Compound; System; Functional; Remark; Result
isolated system of one neutral neon atom and one neutral iron atom; state: lowest found, energy reference: free atoms; scalar-relativistic CCSD(T); not checked against measurements; "interaction energy at a separation of 1.6 Å 3.114 eV; interaction energy at a separation of 1.8 Å 1.566 eV; interaction energy at a separation of 2 Å 0.914 eV; interaction energy at a separation of 2.2 Å 0.578 eV; interaction energy at a separation of 2.4 Å 0.360 eV; interaction energy at a separation of 2.6 Å 0.218 eV"
gas-phase reaction Bi(NEtMe)3 → BiH(NEtMe)2 + MeN=CHMe; -; PBE0-D3(BJ); -; "absolute value of the TS imaginary frequency 643 cm⁻¹; C-H distance of the breaking bond at the TS 1.386 Å; Bi-N distance of the breaking bond at the TS 2.642 Å; internuclear distance of the partially formed Bi-H bond in the activated complex 2.050 Å"
α-cristobalite SiO2(101) with a single-silanol density of 4.9 nm⁻²; "reaction O-SiHCl2* + NH2 → O-SiCl2* + NH3 (hydrogen abstraction by a radical; following O-H* + SiHCl3 → O-SiHCl2* + HCl; the grafted Si is bonded to one O of the surface), simulation box cross-sectional area: 1.63 nm2"; HSE06-D3(BJ)//r2SCAN+rVV10; -; position of the reacted slab's lowest empty electronic state relative to E_vac after release of any product gas -3.69 eV
ligand dissociation step Ni(cyclo[CCHCHCHCH])(CH2CHCH2)(ad) → cyclo[CCHCHCHCH](ad) + Ni(CH2CHCH2)(ad) on the Si-terminated (111) facet of NiSi2; -; r2SCAN+rVV10//rev-vdW-DF2; this method puts whole depositions too far uphill; reaction energy for separately adsorbed reactants and products -0.46 eV
gaseous SiBrI3; 10 Pa in 100 Pa N2; unimolecular rate theory on PBE0-D3(BJ); the same calculation in ωB97M-V missed its lab check on main-group rates; "upper bound on the total one-step unimolecular decomposition rate constant, as log10(k/s⁻¹), at 100 °C -20.8; upper bound on the total one-step unimolecular decomposition rate constant, as log10(k/s⁻¹), at 200 °C -13.5; upper bound on the total one-step unimolecular decomposition rate constant, as log10(k/s⁻¹), at 300 °C -8.9; upper bound on the total one-step unimolecular decomposition rate constant, as log10(k/s⁻¹), at 400 °C -5.7; T(k_tot,upper = 0.01 s⁻¹) for one-step unimolecular decomposition 580 °C"
V_O near an interface of HfO2/SiO2/Si(001); 2.1 Å into the amorphous SiO2 from interface 2, the first interface of SiO2 with HfO2, at a site bonded to 2 Si; TASK; "one site in one model; shallow levels aren't counted"; charge state of lowest formation energy over the whole Si band gap 0.00 e
gaseous TeO3; name: tellurium trioxide; B2GP-PLYP-D3(BJ)//ωB97X-D3(BJ); not checked against measurements; "IE_v 12.48 eV; adiabatic ionisation potential (AIP) 12.03 eV; vertical electron affinity EA_v 2.39 eV; E(neutral) − E(anion) at the anion's equilibrium geometry 5.07 eV"
2×1-reconstructed Si(001), otherwise H-terminated; "reaction SiHCl3(g) → SiHCl2* + Cl* (dissociative adsorption; SiHCl2 goes to the As atom and Cl to the Si atom) at the two atoms of one dimer (bare Si and bare As), slab model with a 2.36 nm² lateral cell"; HSE06-D3(BJ)//r2SCAN+rVV10; not checked against measurements; precursor-state adsorption energy before reaction (negative = bound) -0.50 eV